Computed values

At the DFT-LDA level, ZnInPTe (space group R3m) shows an electron effective mass of 0.06 electron masses.
At the HSE06+D3(BJ) level, C2H7N3S2 (space group P-1) (at 2 GPa) shows an electron effective mass of 1.47 electron masses.
At the r2SCAN meta-GGA level, KCaSbBr2Cl4 (space group C2) shows an electron effective mass of 1.11 electron masses.
According to revTPSS, Sn2PtS6 (space group P-3m1) has an electron effective mass of 0.45 electron masses.
According to WC, InGaAl8As4P6 (space group Pm) (remark: doubtful) has an electron effective mass of 0.34 electron masses.
At the optB88-vdW level, NiPbH6 (space group R-3m) shows an electron effective mass of 0.38 electron masses.
At the HSE06 hybrid DFT level, AuInGeSe2S2 (space group C2) (-1.6% [100] uniaxial strain) shows an electron effective mass of 0.17 electron masses.
At the LAK level, Ga2AlAsSe3 (space group Cm) shows an electron effective mass of 0.16 electron masses.